Simulation summary

## FrAgCu2Se2 [C2/m]
r²SCAN results
static relative permittivity: 6.5

## CuIn2SnBi [P3m1]
HSE results
V/N: 25.8 Å³/atom

## Ba2Sr2AsSbBr2 [P2/m]
r²SCAN results
mass density: 4.352 g/cm^3
average nearest-neighbor distance: 3.264 Å
a: 8.165 Å
unit-cell parameter b: 4.799 Å
lattice parameter c: 8.305 Å
conventional unit cell angle β: 109.0 degrees

## Mn3Fe2NiAl6 [Cmmm]
LDA results
calculated band gap: 0.00 eV

## In3Bi3S2Se2Te5 [Cm]
PET-MAD-S 1.6+D3(BJ) (machine-learned potential) results
frequency of the highest optical mode at Γ in the computed cell: 262.0 cm-1

## HfTiSe2Te2 [P3m1]
optB88-vdW results
density of electronic states g(E) within roughly 0.2 eV on either side of the Fermi level: 0.304 states/eV per atom

## InGa2P2As [I-4m2], at 0.5 GPa
GGA-PBEsol results
calculated min. direct gap: 0.741 eV

## Pb5STe4 [R3m]
GW (G0W0 from r²SCAN) results
calculated min. direct gap: 1.627 eV